Within r²SCAN+rVV10 shifted to the HSE06 gap, Ba$_{3}$GeI$_{2}$ (#70) is found to have a refractive index n along [100] at λ = 589 nm of 2.71, a refractive index for 589 nm light polarised parallel to the b-axis of 2.37 and a c-axis refractive index at 589 nm of 2.40.
Within r2SCAN, Mg$_{2}$Ir$_{2}$Zn$_{3}$ (#12) is found to have a reflectivity for light of wavelength 450 nm of 55 %, a reflectivity for light of wavelength 550 nm of 60 %, a reflectivity for light of wavelength 633 nm of 64 % and a reflectivity for light of wavelength 650 nm of 64 %.
Within r²SCAN+rVV10 shifted to the HSE06 gap, EuBr2 (P-3m1) is found to have a refractive index for 589 nm light polarised normal to the c axis of 1.88 and a c-axis refractive index at 589 nm of 1.76.
Within r2SCAN, ordered Li$_{2}$Te$_{0.5}$S$_{0.5}$ (#123) is found to have a formation enthalpy of -1.31 eV/atom.
RbLiPtCl6 (P312) was studied in r²SCAN+rVV10, where its modulus of the lithium nuclear quadrupole coupling e²Qq/h equals 0.025 MHz, its highest Li NQR frequency equals 0.013 MHz, its electric field gradient (EFG) V$_{zz}$ at chlorine nuclei equals 27.3 ×10²¹ V/m², its EFG asymmetry (Cl) equals 0.15, its modulus of the chlorine nuclear quadrupole coupling e²Qq/h equals 53.9 MHz and its highest Cl NQR frequency equals 27.1 MHz.
KNa$_{2}$PuCl$_{6}$ (#146) was studied in r²SCAN+U, where its site-projected magnetic moment of Pu equals 4.72 Bohr magnetons.
Within r2SCAN, SrCu$_{5}$Si$_{2}$ (#71) is found to have an ε$_{2}$^inter(3 eV) of 7.6 and an ε$_{2}$^inter(5 eV) of 6.6.
CsNaMoS4 (P21/m) was studied in r²SCAN+rVV10, where its d$_{NN}$(Mo–S) equals 2.17 Å, its d$_{NN}$(Na–S) equals 2.83 Å and its d$_{NN}$(Cs–S) equals 3.40 Å.
Zr2Ir3Al9 (Cmcm) was studied in r2SCAN, where its d$_{NN}$(Ir–Al) equals 2.48 Å and its d$_{NN}$(Zr–Al) equals 2.97 Å.
Zr$_{6}$PdSb$_{2}$ (#189) was studied in r2SCAN, where its (ρλ)_max (worst transport axis) equals 53.8 ×10⁻¹⁶ Ω m².
Within r2SCAN, K$_{2}$Np$_{2}$O$_{7}$ (#74) is found to have a formation enthalpy of -2.90 eV/atom. Measurements on K2Np2O7 (phase not stated) find a formation enthalpy of -2932 kJ/mol (298.15 K).
La3Pt2Si3 (Cmcm) was studied in r2SCAN, where its ⟨V$_{Bader}$⟩(La) equals 22.3 Å^3, its ⟨V$_{Bader}$⟩(Pt) equals 26.5 Å^3 and its ⟨V$_{Bader}$⟩(Si) equals 22.3 Å^3.
TiMoCu (#129) was studied in r2SCAN (remark: metallic, and in good metals electrons carry most of the heat), where its κ$_{e}$ (Wiedemann–Franz, 300 K) equals 57 W/(m K), its B/G ratio equals 2.11, its longitudinal wave velocity equals 6.15 km/s, its transverse wave speed c$_{T}$ equals 3.31 km/s, its average speed of sound equals 3.70 km/s, its T$_{D}$ equals 452 K and its minimum lattice thermal conductivity equals 1.2 W/(m K).
SrMnNiGe$_{2}$ (#119) was studied in r2SCAN, where its d$_{NN}$(Mn–Ge) equals 2.45 Å, its d$_{NN}$(Ni–Ge) equals 2.45 Å and its d$_{NN}$(Sr–Ge) equals 3.28 Å.
Within r2SCAN, HfZrTiNi2Pd2As4 (Pm) is found to have a Fermi-level density of states g(E$_{F}$) in the presence of SOC of 0.12 per eV per atom.
NaCu$_{2}$CmF$_{8}$ (#97) was studied in r²SCAN shifted to the HSE06 gap, where its direct absorption edge (α = 1 μm⁻¹) equals 4.64 eV, its calculated offset of the absorption onset above the band gap equals 0.06 eV, its direct absorption edge (α = 10 μm⁻¹) equals 4.73 eV, its α$_{dir}$(589 nm) equals 0.00 per μm and its theoretical maximum power conversion efficiency of a 0.5 μm thick solar cell from direct absorption equals 0.0 %.
Zr2VNi (P4/mmm) was studied in r2SCAN, where its ε$_{2}$^inter(3 eV) equals 16 and its ε$_{2}$^inter(5 eV) equals 11.
Within r²SCAN+rVV10, Ba$_{2}$ScHfS$_{6}$ (#225) is found to have a d$_{NN}$(Hf–S) of 2.48 Å, a d$_{NN}$(Sc–S) of 2.50 Å and a d$_{NN}$(Ba–S) of 3.52 Å.
The 121Sb Mössbauer effect in BaGa$_{2}$Sb$_{2}$ (#62) was studied in r²SCAN+rVV10, where its ⟨δ⟩ relative to InSb equals 0.31 mm/s.
Within r2SCAN, Sc2IrCuIn4 (Amm2) is found to have a reflectivity for light of wavelength 450 nm of 49 %, a reflectivity for light of wavelength 550 nm of 48 %, a reflectivity for light of wavelength 633 nm of 53 % and a reflectivity for light of wavelength 650 nm of 54 %.
Within r2SCAN, tetragonal PrRu2Si2 (I4/mmm, tetragonal) is found to have an unscreened free-carrier plasma energy ħω_p of 4.64 eV, a smallest principal value of unscreened ħω_p of 3.91 eV, an energy of the lowest plasmon mode of 16.32 eV, an opaque-surface solar absorptance α$_{sol}$ of 49 %, a T$_{vis}$ of a 10 nm film of 30 % and a width of the hyperbolic region of 0.00 eV.
MgPtAuZn (#119) was studied in r2SCAN, where its mean interband ε″ (800–2500 nm) equals 25.
Cs$_{2}$Co$_{3}$ScF$_{12}$ (#2) was studied in r²SCAN+U, where its electric field gradient (EFG) V$_{zz}$ at cesium nuclei equals 1.01 ×10²¹ V/m², its EFG asymmetry (Cs) equals 0.51, its modulus of the cesium nuclear quadrupole coupling e²Qq/h equals 0.084 MHz, its highest Cs NQR frequency equals 0.017 MHz, its electric field gradient (EFG) V$_{zz}$ at scandium nuclei equals 1.92 ×10²¹ V/m² and its EFG asymmetry (Sc) equals 0.45.
C$_{5}$H$_{6}$N$_{10}$O (#2) was studied in r²SCAN+rVV10, where its ⟨q$_{Bader}$⟩(C) equals 1.20 e, its ⟨q$_{Bader}$⟩(H) equals 0.46 e, its ⟨q$_{Bader}$⟩(O) equals -0.34 e and its ⟨q$_{Bader}$⟩(N) equals -0.84 e.
Within r2SCAN, BaMgSn$_{2}$ (#62) is found to have an electric field gradient (EFG) V$_{zz}$ at barium nuclei of 4.15 ×10²¹ V/m², an EFG asymmetry (Ba) of 0.11, a modulus of the barium nuclear quadrupole coupling e²Qq/h of 23.7 MHz, a highest Ba NQR frequency of 11.9 MHz, an electric field gradient (EFG) V$_{zz}$ at magnesium nuclei of 0.64 ×10²¹ V/m² and an EFG asymmetry (Mg) of 0.41.
CsTl$_{2}$YF$_{6}$ (#148) was studied in r²SCAN shifted to the HSE06 gap, where its refractive index for 589 nm light polarised normal to the c axis equals 1.65 and its c-axis refractive index at 589 nm equals 1.67.
Within r²SCAN+rVV10, C$_{24}$H$_{8}$ (#36) is found to have a ⟨V$_{Bader}$⟩(C) of 13.6 Å^3 and a ⟨V$_{Bader}$⟩(H) of 6.4 Å^3.
Y$_{3}$Mg$_{2}$Ni$_{2}$ (#65) was studied in r2SCAN, where its smallest nickel–nickel separation d$_{min}$ equals 2.36 Å, its d$_{NN}$(Y–Ni) equals 2.83 Å, its d$_{NN}$(Mg–Ni) equals 2.90 Å and its d$_{NN}$(Y–Mg) equals 3.34 Å.
Ni$_{7}$Si$_{8}$ (#10) was studied in r2SCAN, where its ⟨V$_{Bader}$⟩(Ni) equals 11.7 Å^3 and its ⟨V$_{Bader}$⟩(Si) equals 12.7 Å^3.
BiInBr$_{6}$ (#5) was studied in HSE06, where its calculated bandgap equals 3.51 eV.
U$_{3}$Ni$_{4}$Si$_{4}$ (#71) was studied in r2SCAN, where its Si 3p electron count per atom (filled states) equals 2.8 and its centroid of the occupied Si 3p PDOS (E$_{F}$ = 0) equals -3.19 eV.
Within r²SCAN+U+rVV10, orthorhombic K2AgMnBr5 (Cmc2_1, orthorhombic) is found to have a formation enthalpy of -1.39 eV/atom.